vacancy-ordered double perovskite rubidium hexachlorozirconate (Fm3̄m, #225)
functional: r2SCAN+rVV10
bulk modulus: 18 GPa

BaCu₂Ge₂ (barium copper germanide) (I4/mmm, #139)
functional: DFT-r2SCAN
bulk modulus: 67 GPa

Sr2SbI (R-3m)
functional: r2SCAN+rVV10
bulk modulus: 26 GPa